formula, case, functional, remark, result
wurtzite-structure BeO with 25% of its cation sites occupied by Mg, "zero stress, one Be₃₆Mg₁₂O₄₈ special quasirandom structure (SQS), single-domain", GGA-PBEsol, not checked against measurements, elastic constant C11 314 GPa; elastic constant C12 124 GPa; elastic constant C13 114 GPa; elastic constant C33 299 GPa; elastic constant C44 99 GPa
polar orthorhombic (Pca21) Hf₀.₂₅Zr₀.₇₅O₂ with Ba on 6.25% of the cation sites and compensating vacancies on 3.12% of the O sites, "stress-free, one Zr₂₃Hf₇Ba₂O₆₂ SQS, monodomain, 1 = long axis, 3 = polarization direction with fluorite as the nonpolar reference", GGA-PBEsol, not checked against measurements, elastic constant C11 329 GPa; elastic constant C22 306 GPa; elastic constant C33 318 GPa; elastic constant C23 101 GPa; elastic constant C13 100 GPa; elastic constant C12 122 GPa